DFT results

CdNa$_{2}$Ge$_{2}$S$_{6}$ (Cc); r2SCAN; ∂E$_{g}$/∂p: 43.9 meV/GPa; calculated V(dE_g/dV): -1.11 eV; calculated volume deformation potential of the minimum direct band gap: -1.11 eV; K: 25.2 GPa
Er$_{2}$BaS$_{4}$ (Pnma); r2SCAN (remark: 4f levels left out); ∂E$_{g}$/∂p: -38.7 meV/GPa; calculated V(dE_g/dV): 2.59 eV; calculated volume deformation potential of the minimum direct band gap: 2.59 eV; K: 67.0 GPa
SnRbCsTeS$_{2}$ (C2/m); r²SCAN+rVV10; ∂E$_{g}$/∂p: 27.9 meV/GPa; calculated V(dE_g/dV): -0.42 eV; calculated volume deformation potential of the minimum direct band gap: 0.52 eV; K: 15.1 GPa
Ti$_{11}$SrO$_{20}$ (P$\bar{1}$); r²SCAN+U; ∂E$_{g}$/∂p: -27.7 meV/GPa; calculated V(dE_g/dV): 4.15 eV; volume scaling exponent of the magnetic moment: 0.28; K: 150 GPa